Calculated properties

PBE run on InGaAl2Sb4 (space group P1), P1 order with 50% unlike pairs finished: E − E(Cm order, 46% unlike pairs) = 0.484 meV atom⁻¹